Calculated properties

LaBi3S6 (P21/m), holes by r2SCAN + spin-orbit coupling (remark: The undoped crystal's own electrons and holes change the coefficient by 10 μV/K or more up to 10¹⁸ per cm³ at 900 K, and the second set's often at heavier doping and lower temperature too. Those values hang on the gap, and on giving electrons and holes the same relaxation time. r2SCAN usually makes a gap too narrow. HSE06 gives these bands a gap of 1.32 eV) => Seebeck coefficient (1e+18 cm⁻³ doping, 300 K) 572 μV/K, Seebeck coefficient (1e+19 cm⁻³ doping, 300 K) 375 μV/K, Seebeck coefficient (1e+20 cm⁻³ doping, 300 K) 192 μV/K, Seebeck coefficient (1e+21 cm⁻³ doping, 300 K) 65 μV/K
breyite (monocalcium silicate), p-type transport by r2SCAN + spin-orbit coupling => Seebeck coefficient (1e+18 cm⁻³ doping, 300 K) 714 μV/K, Seebeck coefficient (1e+19 cm⁻³ doping, 300 K) 515 μV/K, Seebeck coefficient (1e+20 cm⁻³ doping, 300 K) 317 μV/K, Seebeck coefficient (1e+21 cm⁻³ doping, 300 K) 117 μV/K
La2O6RhSc (P21/c), p-type transport by HSE06 + spin-orbit coupling => Seebeck coefficient (1e+18 cm⁻³ doping, 300 K) 665 μV/K, Seebeck coefficient (1e+19 cm⁻³ doping, 300 K) 468 μV/K, Seebeck coefficient (1e+20 cm⁻³ doping, 300 K) 276 μV/K, Seebeck coefficient (1e+21 cm⁻³ doping, 300 K) 122 μV/K
TiFeCoGa (F-43m), electrons by HSE06 + spin-orbit coupling => Seebeck coefficient (1e+18 cm⁻³ doping, 300 K) -698 μV/K, Seebeck coefficient (1e+19 cm⁻³ doping, 300 K) -500 μV/K, Seebeck coefficient (1e+20 cm⁻³ doping, 300 K) -304 μV/K, Seebeck coefficient (1e+21 cm⁻³ doping, 300 K) -127 μV/K
GaO3PS (P1), p-type transport by HSE06 + spin-orbit coupling => Seebeck coefficient (1e+18 cm⁻³ doping, 300 K) 711 μV/K, Seebeck coefficient (1e+19 cm⁻³ doping, 300 K) 513 μV/K, Seebeck coefficient (1e+20 cm⁻³ doping, 300 K) 317 μV/K, Seebeck coefficient (1e+21 cm⁻³ doping, 300 K) 137 μV/K
KS2Tb (R-3m), conduction electrons by r2SCAN + spin-orbit coupling => Seebeck coefficient (1e+18 cm⁻³ doping, 300 K) -535 μV/K, Seebeck coefficient (1e+19 cm⁻³ doping, 300 K) -339 μV/K, Seebeck coefficient (1e+20 cm⁻³ doping, 300 K) -156 μV/K, Seebeck coefficient (1e+21 cm⁻³ doping, 300 K) -43 μV/K
Ba2H3NO6 (P-62m), p-type transport by r2SCAN + spin-orbit coupling => Seebeck coefficient (1e+18 cm⁻³ doping, 300 K) 580 μV/K, Seebeck coefficient (1e+19 cm⁻³ doping, 300 K) 384 μV/K, Seebeck coefficient (1e+20 cm⁻³ doping, 300 K) 208 μV/K, Seebeck coefficient (1e+21 cm⁻³ doping, 300 K) 113 μV/K
Bi6O8S (R-3), electrons by r2SCAN + spin-orbit coupling => Seebeck coefficient (1e+18 cm⁻³ doping, 300 K) -514 μV/K, Seebeck coefficient (1e+19 cm⁻³ doping, 300 K) -318 μV/K, Seebeck coefficient (1e+20 cm⁻³ doping, 300 K) -140 μV/K, Seebeck coefficient (1e+21 cm⁻³ doping, 300 K) -35 μV/K
Cd2Hg2MgSe5 (I-4m2), p-type transport by r2SCAN + spin-orbit coupling (remark: The undoped crystal's own electrons and holes change the coefficient by 10 μV/K or more up to 10¹⁸ per cm³ at 600 K and up to 10¹⁹ at 900 K, and the second set's often at heavier doping and lower temperature too. Those values, of which some even have their sign reversed, hang on the gap, and on giving electrons and holes the same relaxation time. r2SCAN usually makes a gap too narrow. HSE06 gives these bands a gap of 0.86 eV) => Seebeck coefficient (1e+18 cm⁻³ doping, 300 K) 507 μV/K, Seebeck coefficient (1e+19 cm⁻³ doping, 300 K) 316 μV/K, Seebeck coefficient (1e+20 cm⁻³ doping, 300 K) 154 μV/K, Seebeck coefficient (1e+21 cm⁻³ doping, 300 K) 39 μV/K
β-GaS (P63/mmc), electrons by r2SCAN + spin-orbit coupling => Seebeck coefficient (1e+18 cm⁻³ doping, 300 K) -556 μV/K, Seebeck coefficient (1e+19 cm⁻³ doping, 300 K) -359 μV/K, Seebeck coefficient (1e+20 cm⁻³ doping, 300 K) -169 μV/K, Seebeck coefficient (1e+21 cm⁻³ doping, 300 K) -47 μV/K
B1 magnesium monosulfide, p-type transport by r2SCAN + spin-orbit coupling => Seebeck coefficient (1e+18 cm⁻³ doping, 300 K) 630 μV/K, Seebeck coefficient (1e+19 cm⁻³ doping, 300 K) 433 μV/K, Seebeck coefficient (1e+20 cm⁻³ doping, 300 K) 246 μV/K, Seebeck coefficient (1e+21 cm⁻³ doping, 300 K) 98 μV/K
calcium chromate(VI) (Cmcm), conduction electrons by HSE06 + spin-orbit coupling => Seebeck coefficient (1e+18 cm⁻³ doping, 300 K) -724 μV/K, Seebeck coefficient (1e+19 cm⁻³ doping, 300 K) -526 μV/K, Seebeck coefficient (1e+20 cm⁻³ doping, 300 K) -334 μV/K, Seebeck coefficient (1e+21 cm⁻³ doping, 300 K) -176 μV/K